Calculated properties

## TiMoS4 (P-6m2), neutral titanium-site vacancy, 24-atom cell, μ_i = μ_i(pure element)
SevenNet-l3i5 (machine-learned potential) results
remark: doubtful: it includes the strain energy of another functional's geometry
formation energy E_f: 4.3 eV

## Ta2NbVN4 (Cm), neutral tantalum-site vacancy (site 1 of 2), 24-atom cell, μ_i = μ_i(pure element)
PBE results
formation energy E_f: 3.3 eV

## ZnGa2S2Se2 (Cmm2), neutral gallium-site vacancy, 28-atom cell, μ_i = μ_i(pure element)
LDA results
formation energy E_f: 3.9 eV

## Be4CuAl (Cm), neutral copper-on-beryllium antisite (12-fold site), referenced to the elemental phases, 36 atoms per supercell, biaxial ε_∥ = -4.5% in (110)
PW91 results
remark: doubtful: it includes the strain energy of another functional's geometry
formation energy E_f: -0.1 eV

## Nb2CN (R-3m), neutral carbon-site vacancy, 28-atom cell, μ_i = μ_i(pure element)
PBEsol results
formation energy E_f: 1.0 eV

## Ga2AsSb (P3m1), neutral Sb-on-Ga antisite (next to 1 As and 3 Sb), 36-atom cell, from the pure elements
PBEsol results
formation energy E_f: 1.8 eV

## SnPt3S4Se4 (P2/m), neutral sulfur-site vacancy (site 2 of 2), 24-atom cell, μ_i = μ_i(pure element)
r2SCAN results
remark: doubtful: it includes the strain energy of another functional's geometry
formation energy E_f: 2.1 eV

## Mo2Se3Te (Pmm2), neutral tellurium-site vacancy, 24-atom cell, μ_i = μ_i(pure element)
PBE+D3(BJ) results
formation energy E_f: 2.6 eV

## PbSnSe2Te (R3m), neutral tellurium-site vacancy, 35-atom cell, μ_i = μ_i(pure element)
PET-MAD-S 1.6 (machine-learned potential) results
remark: doubtful: it includes the strain energy of another functional's geometry
formation energy E_f: 0.7 eV

## Mo3CrN4 (P-6m2), neutral H interstitial, 32-atom cell, from the pure elements
PBE results
remark: doubtful: it includes the strain energy of another functional's geometry
formation energy E_f: 1.7 eV

## half-Heusler MgPtSb (F-43m), neutral antimony-on-platinum antisite, 24-atom cell, μ_i = μ_i(pure element)
LAK results
remark: doubtful: it includes the strain energy of another functional's geometry
formation energy E_f: 2.9 eV

## Hf2SSe2Te (Pm), neutral Se-on-S antisite, 24-atom cell, from the pure elements
PBE+D3(BJ) results
formation energy E_f: 0.5 eV

## NaZnAs (P4/nmm), neutral Na vacancy, 24-atom cell, from the pure elements
r2SCAN results
remark: doubtful
formation energy E_f: 1.5 eV

## ZrNb3B8 (P6/mmm), neutral zirconium-on-niobium antisite, 24-atom cell, μ_i = μ_i(pure element)
revPBE+SOC results
remark: doubtful: it includes the strain energy of another functional's geometry
formation energy E_f: -0.8 eV

## Ba2HfZrO6 (P4/mmm), neutral Hf-on-Ba antisite, 30-atom cell, from the pure elements
SevenNet-l3i5 (machine-learned potential) results
formation energy E_f: 4.3 eV

## ZrTi2N3 (P-3m1), neutral Zr vacancy, 24-atom cell, from the pure elements
PET-OMat-S (machine-learned potential) results
formation energy E_f: 2.7 eV

## Cd2HgS2Se (P3m1), neutral selenium-site vacancy, 24-atom supercell, +1.6% in-plane biaxial strain, (0001)-oriented in the ordered crystal's frame, pure-element reservoirs
r2SCAN results
remark: doubtful: it includes the strain energy of another functional's geometry
formation energy E_f: 1.9 eV

## In2Ga2PAs3 (R3m), neutral arsenic interstitial, 32-atom cell, μ_i = μ_i(pure element)
PBEsol results
formation energy E_f: 2.6 eV

## cuprite Cu2O, neutral oxygen interstitial, supercell size: 24 atoms, chemical potential limit: Cu-rich
r2SCAN results
remark: doubtful: it includes the strain energy of another functional's geometry
formation energy E_f: 1.4 eV

## BaSrTi2O6 (R3m), neutral strontium-site vacancy, 40-atom cell, μ_i = μ_i(pure element)
SevenNet-l3i5 (machine-learned potential) results
formation energy E_f: 8.2 eV

## ZnGeCSe (I2_12_12_1), neutral copper interstitial defect, 32-atom cell, μ_i = μ_i(pure element)
PBE results
remark: doubtful: it includes the strain energy of another functional's geometry
formation energy E_f: 2.3 eV

## stishovite (SiO2) (P42/mnm), neutral Si vacancy, 24-atom cell, Si-rich
PBEsol results
formation energy E_f: 14.2 eV

## NaLiPt4 (F-43m), neutral Na vacancy, 24-atom cell, from the pure elements
PBEsol results
formation energy E_f: 2.5 eV

## InAlPSb (Pmm2), neutral phosphorus-on-indium antisite, 32-atom cell, μ_i = μ_i(pure element)
MACE-MPA-0+D3(BJ) (machine-learned potential) results
formation energy E_f: 1.5 eV